{"compound": "Si₃N₄ with an amorphous structure", "system": "one He atom, at one cell's bottleneck, in a ring of 4 Si and 4 N atoms, centred 1.85 Å from the nearest atom of the undisturbed glass, closest contact He to N 2.02 Å", "method": "rev-vdW-DF2 on r2SCAN+rVV10 geometries", "remark": "not checked against measurements; a learned potential made the glass", "percolation barrier for permeation through the glass, measured from the free gas [eV]": 2.45, "migration barrier from the lowest-energy site to the highest saddle point on the most favorable path through the glass [eV]": 2.24}
{"compound": "Si₃₂C₁₆O₄₈H₃₂ model of organosilicate glass (SiCOH) in which one bridge in four is CH₂", "system": "one N2 molecule", "method": "rev-vdW-DF2 on r2SCAN+rVV10 geometries", "remark": "not checked against measurements; the glass is a bond-switching model; in some cells the top is approximate, as no saddle converged", "median activation energy of permeability for 5 model cells (peak of the lowest-barrier path across the glass, gas-phase reference) [eV]": 0.69, "5-cell median of the bottleneck energy on the easiest diffusion path through the glass, relative to the most stable site [eV]": 0.95}
{"compound": "fluorosilicate glass (SiOF) with 7% F (modelled as Si36F8O68)", "system": "one He atom, at one cell's bottleneck, in a ring of 9 Si and 9 O atoms, centred 1.73 Å from the nearest atom of the undisturbed glass, closest contact He to F 2.23 Å", "method": "r2SCAN on r2SCAN+rVV10 geometries", "remark": "not checked against measurements; the glass is a bond-switching model", "percolation barrier for permeation through the glass, measured from the free gas [eV]": 0.31, "migration barrier from the lowest-energy site to the highest saddle point on the most favorable path through the glass [eV]": 0.32}
{"compound": "SiO₂ glass of ordinary density modelled by the bond-switching method", "system": "one Ne atom, at one cell's bottleneck, centred 2.52 Å from the nearest atom of the undisturbed glass, closest contact Ne to O 2.59 Å", "method": "r2SCAN on r2SCAN+rVV10 geometries", "remark": "the same calculation in r2SCAN+rVV10 missed its lab check on average over such films; the glass is a bond-switching model", "percolation barrier for permeation through the glass, measured from the free gas [eV]": 0.08, "migration barrier from the lowest-energy site to the highest saddle point on the most favorable path through the glass [eV]": 0.14}
{"compound": "GeS₂ with an amorphous structure", "system": "one H2 molecule, at one cell's bottleneck, in a ring of 9 Ge and 8 S atoms, centred 2.37 Å from the nearest atom of the undisturbed glass, closest contact H to S 2.49 Å", "method": "rev-vdW-DF2 on r2SCAN+rVV10 geometries", "remark": "not checked against measurements; a learned potential made the glass; the top is approximate, as no saddle converged", "percolation barrier for permeation through the glass, measured from the free gas [eV]": 0.26, "migration barrier from the lowest-energy site to the highest saddle point on the most favorable path through the glass [eV]": 0.38}
{"compound": "hydrogenated amorphous silicon nitride (SiN:H) with 20% H (modelled as Si44N62H26)", "system": "one H2O molecule", "method": "rev-vdW-DF2 on r2SCAN+rVV10 geometries", "remark": "not checked against measurements; the glass is a bond-switching model; for the intact gas, which may also react with the glass; may be too low, as a cell with no path isn't counted; in some cells the gas reacts beyond the saddle", "median activation energy of permeability for 4 model cells (peak of the lowest-barrier path across the glass, gas-phase reference) [eV]": 1.38, "4-cell median of the bottleneck energy on the easiest diffusion path through the glass, relative to the most stable site [eV]": 2.02}
{"compound": "a-C:H with 36 at.% H (modeled as C₉₆H₅₄)", "system": "one H2O molecule, at one cell's bottleneck, in a ring of 26 C atoms, centred 1.39 Å from the nearest atom of the undisturbed glass, closest contact H to H 1.83 Å", "method": "PBE0-D3(BJ) on r2SCAN+rVV10 geometries", "remark": "not checked against measurements; the glass is a bond-switching model; for the intact gas, which may also react with the glass", "percolation barrier for permeation through the glass, measured from the free gas [eV]": 1.54, "migration barrier from the lowest-energy site to the highest saddle point on the most favorable path through the glass [eV]": 1.91}
{"compound": "hydrogenated amorphous silicon-carbon alloy (a-SiC:H) with 42 at.% H (model composition Si₄₀C₄₄H₆₀)", "system": "one CO molecule, at one cell's bottleneck, centred 1.23 Å from the nearest atom of the undisturbed glass, closest contact C to H 1.87 Å", "method": "PBE0-D3(BJ) on r2SCAN+rVV10 geometries", "remark": "not checked against measurements; the glass is a bond-switching model; for the intact gas, which may also react with the glass", "percolation barrier for permeation through the glass, measured from the free gas [eV]": 0.80, "migration barrier from the lowest-energy site to the highest saddle point on the most favorable path through the glass [eV]": 1.04}
{"compound": "organosilicate glass (SiCOH) with one methyl group to three Si (modelled as Si30C10O55H30)", "system": "one NO molecule", "method": "rev-vdW-DF2 on r2SCAN+rVV10 geometries", "remark": "not checked against measurements; the glass is a bond-switching model; the search can miss sites where the gas takes an electron or reacts; in some cells the gas only turns or shifts at the saddle, or the top is approximate, as no saddle converged, or the barrier is only a lower bound for its path", "median activation energy of permeability for 5 model cells (peak of the lowest-barrier path across the glass, gas-phase reference) [eV]": 0.38}
{"compound": "SiBCN (amorphous, 8 at% H, model formula Si₂₈B₂₄N₅₄C₈H₁₀)", "system": "one Ar atom, at one cell's bottleneck, in a ring of 8 Si, 3 B and 11 N atoms, centred 1.98 Å from the nearest atom of the undisturbed glass, closest contact Ar to H 2.27 Å", "method": "rev-vdW-DF2 on r2SCAN+rVV10 geometries", "remark": "not checked against measurements; the glass is a bond-switching model", "percolation barrier for permeation through the glass, measured from the free gas [eV]": 1.64}
{"compound": "SiO₂ glass with six Si atoms per OH group (represented by Si₃₆O₇₅H₆)", "system": "one H2O molecule, at one cell's bottleneck, in a ring of 7 Si and 7 O atoms, centred 2.04 Å from the nearest atom of the undisturbed glass, closest contact H to O 1.97 Å", "method": "rev-vdW-DF2 on r2SCAN+rVV10 geometries", "remark": "not checked against measurements; the glass is a bond-switching model", "percolation barrier for permeation through the glass, measured from the free gas [eV]": 0.19, "migration barrier from the lowest-energy site to the highest saddle point on the most favorable path through the glass [eV]": 0.84}
{"compound": "SiOCN (amorphous, 11 at% H, model formula Si₄₀O₄₀N₁₈C₁₀H₁₄)", "system": "one NH3 molecule, at one cell's bottleneck, in a ring of 8 Si, 1 C, 2 N and 5 O atoms, centred 2.03 Å from the nearest atom of the undisturbed glass, closest contact H to H 2.07 Å", "method": "r2SCAN+rVV10", "remark": "not checked against measurements; the glass is a bond-switching model", "percolation barrier for permeation through the glass, measured from the free gas [eV]": 0.15, "migration barrier from the lowest-energy site to the highest saddle point on the most favorable path through the glass [eV]": 0.90, "ZPVE contribution to the permeation energy barrier [eV]": 0.10}
{"compound": "amorphous MgSiO3", "system": "one H2 molecule, at one cell's bottleneck, in a ring of 3 Mg, 3 Si and 6 O atoms, centred 1.1 Å from the nearest atom of the undisturbed glass, closest contact H to O 1.69 Å", "method": "rev-vdW-DF2 on r2SCAN+rVV10 geometries", "remark": "not checked against measurements; a learned potential made the glass; bonds of the glass change", "percolation barrier for permeation through the glass, measured from the free gas [eV]": 1.52, "migration barrier from the lowest-energy site to the highest saddle point on the most favorable path through the glass [eV]": 1.42}
{"compound": "hydrogen-free a-SiOC containing 9 at.% carbon (Si₄₂C₁₀O₆₄ cell)", "system": "one CO2 molecule, at one cell's bottleneck, in a ring of 6 Si, 2 C and 4 O atoms, centred 1.61 Å from the nearest atom of the undisturbed glass, closest contact O to O 2.32 Å", "method": "rev-vdW-DF2 on r2SCAN+rVV10 geometries", "remark": "not checked against measurements; the glass is a bond-switching model; for the intact gas, which may also react with the glass", "percolation barrier for permeation through the glass, measured from the free gas [eV]": 3.09, "migration barrier from the lowest-energy site to the highest saddle point on the most favorable path through the glass [eV]": 3.58}
{"compound": "OSG (SiCOH) with two methyl groups per three Si atoms (modeled as Si₂₇C₁₈O₄₅H₅₄)", "system": "one CO molecule, at one cell's bottleneck, centred 2.22 Å from the nearest atom of the undisturbed glass, closest contact C to H 2.38 Å", "method": "PBE0-D3(BJ) on r2SCAN+rVV10 geometries", "remark": "not checked against measurements; the glass is a bond-switching model; a lower path may be missing; the top is approximate, as no saddle converged", "percolation barrier for permeation through the glass, measured from the free gas [eV]": 0.02, "migration barrier from the lowest-energy site to the highest saddle point on the most favorable path through the glass [eV]": 0.33}
{"compound": "borophosphosilicate glass (BPSG) with 3 B and 2 P atoms per 14 Si atoms (Si₂₈B₆P₄O₇₅ cell)", "system": "one Ar atom, at one cell's bottleneck, in a ring of 5 Si, 3 B, 2 P and 10 O atoms, centred 1.95 Å from the nearest atom of the undisturbed glass, closest contact Ar to B 2.56 Å", "method": "rev-vdW-DF2 on r2SCAN+rVV10 geometries", "remark": "not checked against measurements; the glass is a bond-switching model", "percolation barrier for permeation through the glass, measured from the free gas [eV]": 1.35, "migration barrier from the lowest-energy site to the highest saddle point on the most favorable path through the glass [eV]": 1.52}